We ran PBEsol+D3 on Si3C2Ge (space group I-4m2) (+1.6% uniaxial strain along [110]) and found that its average volume per atom is 13.2 Å3/atom.